Pt5NiPdSi2 in I-4m2 was studied in PET-OMat-S (machine-learned potential), where its GH equals 48.95 GPa, its Young's modulus E in the Hill approximation equals 134.0 GPa, its elastic constant C11 equals 223.3 GPa, its elastic constant C12 equals 165.5 GPa, its elastic constant C13 equals 138.4 GPa and its elastic constant C33 equals 204.8 GPa.
Within DFT (r2SCAN), BiSn4Ca2Sb3 in No. 6 (pressure: 8 GPa) is found to have a computed band-gap energy of 0.00 eV.
Within DFT (LDA), Sn2MnO2Cl2 in No. 12 (120° spiral spin structure) is found to have a largest on-site spin moment of 4.373 μ_B and a ΔE vs. the calculation with initially parallel spins of -36.77 meV per Mn atom.
Co5Cr in No. 65 was studied in DFT (PBEsol) (remark: doubtful), where its magnetic moment per atom equals 0.62 μ_B/atom.
Within DFT (PBEsol), AlYSc2N4 in No. 35 (remark: doubtful: it relaxed to a cell whose proportions differ from the given one's by over 8%) is found to have an average volume per atom of 11.5 A^3/atom.
Within DFT (r2SCAN), MnNb2Te4 in No. 12 (UUD spin structure) is found to have a magnetic moment per atom of 0.22 μ_B/atom.
TiSnS3Te in No. 156 was studied in LAK, where its density of electronic states g(E) within roughly 0.2 eV on either side of the Fermi level equals 0.529 states/eV per atom.
Within DFT (r2SCAN), CaCdPH in P63mc (+2% biaxial strain in the (0001) plane, other dimensions held) is found to have an effective mass of electrons of 0.48 m_0.
A-type La2O3 (+2% (11-20) biaxial strain) was studied in PBE0@PBE, where its computed smallest valence-to-conduction band gap at the same k-point equals 6.555 eV. Experimentally, La2O3 (C-form, Ia-3) has an optical gap of 5.6 eV (film, onset of strong absorption, UV absorption edge).
BiGd2O2 in No. 139 was studied in MVS, where its magnetic moment per atom equals 2.79 μ_B/atom.
Co3Ni3Cu in Cm was studied in DFT (PBEsol), where its density of electronic states g(E) within roughly 0.2 eV on either side of the Fermi level equals 1.060 states/eV per atom, its spin polarization P close to the Fermi level equals -69.69 % and its largest on-site spin moment equals 1.686 μ_B.
HfBa2STe2Se in No. 71 (+0.8% (010) biaxial strain) was studied in M11, where its computed smallest valence-to-conduction band gap at the same k-point equals 5.416 eV.